[hybrid DFT (HSE06)] K2NaScF6 in I4/m, (100) surface, 11.9 Å film: CBM depth below vacuum = 1.3 eV
[GAM] Ag₂CdGeSe₃Te in Cm, no. 8, (010)-oriented surface, 8.4 Å thick film: CBM depth below vacuum = 4.4 eV
[r²SCAN+rVV10] FePbO₃ in R3̄, no. 148, two-dimensional structure, 2 ML: CBM depth below vacuum = 4.0 eV
[DFT (r2SCAN)] LiBaInCl₆ in P312, no. 149, (112̄0)-oriented surface, 13.1 Å thick film: CBM depth below vacuum = 4.0 eV
[r²SCAN+D3(BJ)] Zr₃Se₄Te₂ in C2/m, no. 12, two-dimensional structure, thickness 1 layer: CBM depth below vacuum = 5.0 eV
[hybrid DFT (HSE06)] BaAl2Ti2O8 in P-3, (10-11) surface, 12.3 Å film: CBM depth below vacuum = 1.7 eV
[DFT (r2SCAN)] TaWReS6 in Cm, sheet, 1 layer: CBM depth below vacuum = 4.5 eV
[rVV10] PtTe2 in C2/m, sheet, 1 layer: CBM depth below vacuum = 4.2 eV
[DFT-LDA] KGeO6I in P312, (11-20) surface, 5.0 Å film: CBM depth below vacuum = 4.8 eV
[PBEsol+D3(BJ)] LaBrI₂, two-dimensional structure: CBM depth below vacuum = 3.8 eV
[HLE17] BiAlO₃, (100) surface slab, approximately 8 Å thick, indexed in the unit cell of the ordered structure: CBM depth below vacuum = 3.9 eV
[HISS] cadmium selenide (CdSe) in P4₂/mnm, no. 136, (101)-oriented surface, 11.2 Å thick film: CBM depth below vacuum = 4.1 eV [observed: CdSe (hexagonal, P63mc): electron affinity = 4.95 eV]
[rev-vdW-DF2] rubidium hexaiodopalladate (Rb₂PdI₆) in Fm3̄m, no. 225, (111)-oriented surface, 6.4 Å thick film: CBM depth below vacuum = 5.1 eV
[DFT (r2SCAN)] β-tellurium trioxide, (101̄0)-oriented surface, 4.3 Å thick film (remark: doubtful: the cells may differ in a second way, such as a distortion that only some of them made, so their differences needn't come from the stated change): CBM depth below vacuum = 7.2 eV
[MS-PBEl] Ba₄CaTe₅, (112̄0) surface slab, film thickness ~10 Å, {110}-oriented with respect to the parent cubic axes, Pb in place of the outermost Ba: CBM depth below vacuum = 4.1 eV
[DFT-LDA] CaPS₃ in C2/m, no. 12, two-dimensional structure, thickness 1 layer: CBM depth below vacuum = 4.6 eV